Computed values

Calculations on orthorhombic copper metagermanate [Pmma] with r²SCAN+rVV10 yield a net spin moment of 0.00 μB per atom.